First-principles data

With r2SCAN with semicore states, we obtain for an O atom (bonded to 2 In and 2 Ga at 2.02 to 2.24 Å) in amorphous InGaZnO4 of low density (5.24 g/cm³) (defect-free, quenched sample 3) (remark: such values missed their lab check; a learned potential made the glass) an oxygen-17 quadrupolar coupling C_Q of -3.10 MHz.

With HSE06 on r2SCAN geometries, we obtain for an O atom (neighbours Zn at 1.88 Å (which has 4 O), In at 2.02 Å (5 O), In at 2.12 Å (6 O); 3.77 Å from the defect) at an O vacancy holding one H (charge +1; as H on metal; the missing O was bonded to 1 In, 1 Ga and 2 Zn; nearest metals Zn at 1.9 Å, In at 2.0 Å, Ga at 2.9 Å, Zn at 3.5 Å and Zn at 3.6 Å) in a-In–Ga–Zn–O with cation ratio In:Ga:Zn = 5:1:6 (remark: such values missed their lab check; a learned potential made the glass; includes a lasting rearrangement of the glass; the sign means little, as η is near 1) an oxygen-17 quadrupolar coupling C_Q of 4.51 MHz and an EFG asymmetry parameter η of 0.89.

Calculations on an O atom (bonded to 2 In and 1 Ga at 1.84 to 2.10 Å) in a-In–Ga–Zn–O with cation ratio In:Ga:Zn = 2:3:1 (undefected host, quenched structure no. 2) with HSE06 on r2SCAN geometries (remark: such values missed their lab check; a learned potential made the glass) yield an oxygen-17 quadrupolar coupling C_Q of 5.17 MHz.

With HSE06 on r2SCAN geometries, we obtain for an O atom (of a hydroxyl; neighbours Zn at 1.99 Å (which has 5 O), Zn at 2.01 Å (4 O); H at 0.969 Å; 0.97 Å from the defect) at interstitial H (charge -1; as a hydroxyl; nearest metals Zn at 2.4 Å, Zn at 2.5 Å, Zn at 2.8 Å, In at 2.9 Å and Ga at 2.9 Å) in amorphous In-Ga-Zn oxide (In:Ga:Zn = 1:3:2) (remark: such values missed their lab check; a learned potential made the glass; metals trap two of the electrons, and in HSE06 such forms are almost never as stable as charge +1) an oxygen-17 quadrupolar coupling C_Q of -6.48 MHz and an EFG asymmetry parameter η of 0.32.

With DFT-r2SCAN, we obtain for an O atom (bonded to 2 In and 2 Zn; 2.34 Å from the defect) at an O vacancy holding two H (charge 0; as two H on metals; the missing O was bonded to 3 In and 1 Zn; nearest metals In at 2.1 Å, Zn at 2.3 Å, In at 2.5 Å, In at 2.6 Å and Zn at 3.4 Å) in amorphous In-Ga-Zn oxide (In:Ga:Zn = 1:1:2) (remark: such values missed their lab check; a learned potential made the glass; includes a lasting rearrangement of the glass) an oxygen-17 quadrupolar coupling C_Q of 2.67 MHz and an EFG asymmetry parameter η of 0.36.

With HSE06 on r2SCAN geometries, we obtain for an O atom (bonded to 3 In and 1 Zn at 2.10 to 2.24 Å) in a-In–Ga–Zn–O with cation ratio In:Ga:Zn = 3:1:1 (undefected host, quenched structure no. 3) (remark: such values missed their lab check; a learned potential made the glass) an oxygen-17 quadrupolar coupling C_Q of 3.07 MHz.

With LAK on r2SCAN geometries, we obtain for an O atom (bonded to 3 In and 1 Zn; 3.50 Å from the defect) at interstitial H (charge +1; as a hydroxyl; nearest metals In at 2.4 Å, In at 2.7 Å, In at 2.8 Å, In at 2.9 Å and In at 3.3 Å) in a-In-Zn-O (cation ratio In:Zn = 2:1) (remark: such values missed their lab check; a learned potential made the glass) an oxygen-17 quadrupolar coupling C_Q of -0.83 MHz.

Calculations on an O atom (bonded to 4 Zn; 2.47 Å from the defect) at interstitial H (charge +1; as a hydroxyl; nearest metals Zn at 2.3 Å, Zn at 2.4 Å, Zn at 2.5 Å, Zn at 2.7 Å and Zn at 2.7 Å) in a-Ga-Zn-O (cation ratio Ga:Zn = 1:5) with LAK on r2SCAN geometries (remark: such values missed their lab check; a learned potential made the glass; includes a lasting rearrangement of the glass) yield an oxygen-17 quadrupolar coupling C_Q of -2.02 MHz.

With DFT-r2SCAN, we obtain for an O atom (bonded to 3 In and 1 Zn; to 3 In without the defect; 3.72 Å from the defect) at an O vacancy (charge 0; the missing O was bonded to 3 In; nearest metals In at 2.0 Å, Zn at 2.2 Å, In at 2.4 Å, In at 2.5 Å and In at 2.9 Å) in a-In–Ga–Zn–O with cation ratio In:Ga:Zn = 5:1:3 (remark: such values missed their lab check; a learned potential made the glass; the structure isn't a minimum in HSE06; it may ionize in a larger cell) an oxygen-17 quadrupolar coupling C_Q of -2.90 MHz and an EFG asymmetry parameter η of 0.33.

Calculations on an O atom (bonded to 1 In and 3 Zn at 1.93 to 2.20 Å) in a-In–Ga–Zn–O with cation ratio In:Ga:Zn = 1:3:6 (undefected host, quenched structure no. 2) with HSE06 on r2SCAN geometries (remark: such values missed their lab check; a learned potential made the glass) yield an oxygen-17 quadrupolar coupling C_Q of -2.16 MHz.

Calculations on an O atom (bonded to 2 In, 1 Ga and 1 Zn; 2.96 Å from the defect) at an O vacancy holding one H (charge +1; as H on metal; the missing O was bonded to 1 In and 2 Ga; nearest metals Ga at 1.8 Å, In at 2.3 Å, Ga at 2.7 Å, In at 3.6 Å and In at 3.6 Å) in amorphous In-Ga-Zn oxide (In:Ga:Zn = 4:1:1) with HSE06 on r2SCAN geometries (remark: such values missed their lab check; a learned potential made the glass; the sign means little, as η is near 1) yield an oxygen-17 quadrupolar coupling C_Q of 2.41 MHz.

Calculations on an O atom (bonded to 4 Zn; 3.19 Å from the defect) at an O vacancy (charge 0; the missing O was bonded to 4 Zn; nearest metals Zn at 1.5 Å, Zn at 1.5 Å, Zn at 1.8 Å, Ga at 2.9 Å and Zn at 3.0 Å) in a-Ga-Zn-O (cation ratio Ga:Zn = 1:2) with DFT-r2SCAN (remark: such values missed their lab check; a learned potential made the glass) yield an oxygen-17 quadrupolar coupling C_Q of -1.90 MHz and an EFG asymmetry parameter η of 0.56.

Calculations on an O atom (bonded to 2 In and 2 Zn; to 2 In and 1 Zn without the defect; 2.86 Å from the defect) at interstitial H (charge -1; as H on metal; nearest metals In at 2.0 Å, In at 2.0 Å, Zn at 2.8 Å, In at 2.9 Å and In at 3.8 Å) in a-In-Zn-O (cation ratio In:Zn = 1:1) with HSE06 on r2SCAN geometries (remark: such values missed their lab check; a learned potential made the glass; usually not the lowest form at this charge) yield an oxygen-17 quadrupolar coupling C_Q of 3.75 MHz.

With LAK on r2SCAN geometries, we obtain for an O atom (bonded to 4 In at 2.08 to 2.40 Å) in a-In-Ga-O (cation ratio In:Ga = 2:1) (undefected host, quenched structure no. 2) (remark: such values missed their lab check; a learned potential made the glass) an oxygen-17 quadrupolar coupling C_Q of 2.19 MHz.

With HSE06 on r2SCAN geometries, we obtain for an O atom (neighbours Zn at 1.92 Å (which has 4 O), In at 2.02 Å (4 O), In at 2.05 Å (5 O); 2.64 Å from the defect) at an O vacancy holding one H (charge +1; as H on metal; the missing O was bonded to 3 In and 1 Zn; nearest metals Zn at 2.1 Å, In at 2.1 Å, In at 2.6 Å, In at 3.1 Å and In at 3.2 Å) in a-In-Zn-O (cation ratio In:Zn = 1:2) (remark: such values missed their lab check; a learned potential made the glass) an oxygen-17 quadrupolar coupling C_Q of 5.46 MHz and an EFG asymmetry parameter η of 0.16.

Calculations on an O atom (bonded to 4 In; 2.81 Å from the defect) at interstitial H (charge +1; as a hydroxyl; nearest metals In at 2.6 Å, Ga at 2.6 Å, In at 2.7 Å, Ga at 2.7 Å and Ga at 3.0 Å) in a-In–Ga–Zn–O with cation ratio In:Ga:Zn = 2:2:1 with HSE06 on r2SCAN geometries (remark: such values missed their lab check; a learned potential made the glass) yield an oxygen-17 quadrupolar coupling C_Q of 1.39 MHz.

Calculations on an O atom (neighbours Zn at 1.92 Å (which has 4 O), Zn at 2.08 Å (4 O), In at 2.14 Å (5 O), In at 2.15 Å (5 O); 3.33 Å from the defect) at an O vacancy (charge +2; the missing O was bonded to 3 In and 1 Zn; nearest metals Zn at 2.1 Å, In at 2.2 Å, In at 2.8 Å, In at 2.9 Å and Ga at 3.1 Å) in a-In–Ga–Zn–O with cation ratio In:Ga:Zn = 2:1:1 with DFT-r2SCAN (remark: such values missed their lab check; a learned potential made the glass; includes a lasting rearrangement of the glass) yield an oxygen-17 quadrupolar coupling C_Q of 2.19 MHz and an EFG asymmetry parameter η of 0.64.

Calculations on an O atom (bonded to 3 Ga at 1.87 to 1.94 Å) in a-In-Ga-O (cation ratio In:Ga = 1:1) (undefected host, quenched structure no. 4) with r2SCAN with semicore states (remark: such values missed their lab check; a learned potential made the glass) yield an oxygen-17 quadrupolar coupling C_Q of 5.88 MHz.

Calculations on an O atom (of a hydroxyl; neighbours Ga at 1.85 Å (which has 4 O), Ga at 1.97 Å (4 O); H at 0.984 Å; 0.98 Å from the defect) at interstitial H (charge -1; as a hydroxyl; nearest metals Ga at 2.5 Å, Ga at 2.5 Å, Zn at 2.9 Å, Ga at 3.0 Å and Ga at 3.2 Å) in a-Ga-Zn-O (cation ratio Ga:Zn = 2:1) with HSE06 on r2SCAN geometries (remark: such values missed their lab check; a learned potential made the glass; metals trap two of the electrons, and in HSE06 such forms are almost never as stable as charge +1; includes a lasting rearrangement of the glass) yield an oxygen-17 quadrupolar coupling C_Q of 7.11 MHz and an EFG asymmetry parameter η of 0.72.

With DFT-r2SCAN, we obtain for an O atom (neighbours In at 2.16 Å (which has 5 O), In at 2.19 Å (5 O), In at 2.24 Å (5 O); 2.52 Å from the defect) at an O vacancy holding one H (charge -1; as H on metal; the missing O was bonded to 3 In; nearest metals In at 1.4 Å, In at 1.9 Å, In at 2.3 Å, In at 3.1 Å and In at 3.8 Å) in In2O3 in the amorphous phase (remark: such values missed their lab check; a learned potential made the glass; metals trap two of the electrons, and in HSE06 such forms are almost never as stable as charge +1) an oxygen-17 quadrupolar coupling C_Q of 4.33 MHz and an EFG asymmetry parameter η of 0.60.

With r2SCAN with semicore states, we obtain for an O atom (bonded to 1 In and 3 Zn at 2.00 to 2.12 Å) in amorphous In-Zn oxide (In:Zn = 1:3) (defect-free, quenched sample 4) (remark: such values missed their lab check; a learned potential made the glass; the sign means little, as η is near 1) an oxygen-17 quadrupolar coupling C_Q of 1.34 MHz.

Calculations on an O atom (bonded to 2 In and 1 Ga; 1.62 Å from the defect) at interstitial H (charge +1; as a hydroxyl; nearest metals Zn at 2.4 Å, In at 2.6 Å, Ga at 2.6 Å, In at 2.7 Å and In at 2.8 Å) in amorphous In-Ga-Zn oxide (In:Ga:Zn = 10:1:1) with LAK on r2SCAN geometries (remark: such values missed their lab check; a learned potential made the glass) yield an oxygen-17 quadrupolar coupling C_Q of 3.37 MHz.

With HSE06 on r2SCAN geometries, we obtain for an O atom (bonded to 2 Ga and 1 Zn; 3.02 Å from the defect) at an O vacancy holding one H (charge +1; as H on metal; the missing O was bonded to 3 Ga; nearest metals Ga at 1.7 Å, Ga at 2.7 Å, Zn at 3.2 Å, Ga at 3.3 Å and Zn at 3.5 Å) in a-In–Ga–Zn–O with cation ratio In:Ga:Zn = 1:2:1 (remark: such values missed their lab check; a learned potential made the glass; the sign means little, as η is near 1) an oxygen-17 quadrupolar coupling C_Q of -2.89 MHz.

Calculations on an O atom (of a hydroxyl; neighbours Ga at 1.85 Å (which has 4 O), Zn at 2.03 Å (4 O), Zn at 2.47 Å (3 O); H at 0.977 Å; 0.98 Å from the defect) at interstitial H (charge -1; as a hydroxyl; nearest metals Ga at 2.5 Å, Ga at 2.5 Å, Zn at 2.5 Å, Zn at 2.6 Å and Zn at 2.8 Å) in a-Ga-Zn-O (cation ratio Ga:Zn = 1:1) with DFT-r2SCAN (remark: such values missed their lab check; a learned potential made the glass; metals trap two of the electrons, and in HSE06 such forms are almost never as stable as charge +1) yield an oxygen-17 quadrupolar coupling C_Q of -6.71 MHz and an EFG asymmetry parameter η of 0.81.